Calculated properties

Task: estimate the RPBE//r2SCAN+rVV10 result for the reaction O(surface) + 2 HF(g) → 2 F(surface) + H2O(g) on rearranged, initially bare monoclinic ZrO₂(001) surface in which 2.8 O atoms per nm² have each been replaced by 2 F (surface area of 1.07 nm² per cell) (remark: not checked against measurements).
Answer: mean differential reaction energy over the range from zero to this coverage -2.09 eV and mean differential reaction energy over the coverage step from 0.9 per nm² to this coverage -1.91 eV

Q: What does HSE06 + one-dimensional multiphonon theory give for a Mn atom occupying a Si lattice site in 3C-silicon carbide (spin state with total moment 3 μB for defect charge 0 and 4 μB for defect charge -1) (remark: the carrier changes its orbital on the way; such values missed their lab check badly, and real capture can be far faster)?
A: The electron trapping cross-section at 300 K, direct multiphonon mechanism, trap charge 0 before capture is 1.4e-15 cm², the electron trapping cross-section at 150 K, direct multiphonon mechanism, trap charge 0 before capture is 1.8e-15 cm², the electron trapping cross-section at 450 K, direct multiphonon mechanism, trap charge 0 before capture is 1.3e-15 cm², the direct multiphonon electron capture coefficient at 300 K for the defect in charge state 0 is 2.9e-08 cm³/s and the activation energy of the electron capture cross-section near 300 K, charge state 0 is -0.01 eV.